## 6R-CaSi2
r2SCAN results
mean surface energy of the equilibrium shape: 0.89 J/m²
share of the equilibrium shape on its main form of face: 51 %
flatness of the equilibrium shape: 1
elongation of the equilibrium shape: 1.1
sphericity of the equilibrium shape: 0.93
formation energy of a 5 nm particle: -0.274 eV per atom

## EuBeAsF (R-3m)
r2SCAN results
mean surface energy of the equilibrium shape: 0.41 J/m²
share of the equilibrium shape on its main form of face: 76 %
flatness of the equilibrium shape: 1.1
elongation of the equilibrium shape: 1
sphericity of the equilibrium shape: 0.84
formation energy of a 5 nm particle: -1.919 eV per atom

## rock-salt ScS
r2SCAN results
mean surface energy of the equilibrium shape: 0.59 J/m²
share of the equilibrium shape on its main form of face: 100 %
flatness of the equilibrium shape: 1
elongation of the equilibrium shape: 1
sphericity of the equilibrium shape: 0.81
formation energy of a 5 nm particle: -2.011 eV per atom

## cubic Li2S
r2SCAN results
mean surface energy of the equilibrium shape: 0.39 J/m²
share of the equilibrium shape on its main form of face: 100 %
flatness of the equilibrium shape: 1
elongation of the equilibrium shape: 1
sphericity of the equilibrium shape: 0.85
formation energy of a 5 nm particle: -1.458 eV per atom